Computed values

Within DFT-HSE06, the (010) facet of thallium zirconium selenide (Tl2ZrSe3) in P2_1/m (t_film = 4.0 Å) is found to have an E_vac − E_VBM of 5.95 eV. A neutral Si-on-Ge antisite defect in HfGe2SiO8 in C2/m (relative to the pure elements, supercell of 24 atoms) was studied in DFT (LDA) (remark: doubtful: it includes the strain energy of another functional's geometry), where its formation energy equals -2.63 eV. Within PBEsol+DMFT, a Mg atom occupying a Tl lattice site in thallium manganese tin telluride (Tl2MnSnTe4) in I-42m (substitution level 1/8) (remark: not the ground state) is found to have a maximum long-time d-shell magnetic moment in the paramagnetic phase of 4.792 Bohr magnetons and a max. d-shell μ_inst of 4.814 Bohr magnetons. Within DFT (LDA), a Bi atom occupying a Cd lattice site (site 5 of 6) in MgCd6Se3Te4 in R3m (substitution level 1/18) (remark: doubtful) is found to have a total spin moment ms of the cell of 0.334 Bohr magnetons and a highest spin moment of any atom of 0.134 Bohr magnetons. Within DFT (LDA), a N atom occupying an O lattice site (site 2 of 3) in zirconium molybdenum oxide (ZrMoO5) in C2/c (with 10% nitrogen) is found to have a total spin moment ms of the cell of 1 Bohr magnetons and a highest spin moment of any atom of 0.495 Bohr magnetons. Within r2SCAN+D3(BJ), a Pt atom occupying a Bi lattice site (site 2 of 3) in tsumoite (BiTe) (substitution level 1/18) is found to have an a-axis length of 4.390 Å, a lattice parameter c of 24.41 Å, a mean dopant-site bond length (CN = 6) of 2.790 Å and a per-atom volume change ΔV/V0 of -2.130 %. Neutral H in an interstitial position in ThNAt in P4/nmm (relative to the pure elements, supercell of 24 atoms) was studied in r2SCAN+D3(BJ), where its formation energy equals 1.95 eV. ordered In0.6Ga0.4Te in C2/m was studied in BEEF-vdW, where its electronic DOS in a window of about ±0.4 eV centered on the Fermi energy equals 0.425 states/eV per atom.